Calculated properties

| Formula | Method | Shortest film–substrate distance [Å] | Interface dipole [eV] |
|---|---|---|---|
| film of FeCo(110) [Pm-3m] on GdScO3(001) [Pnma] | r2SCAN+rVV10 | 1.88 | 1.44 |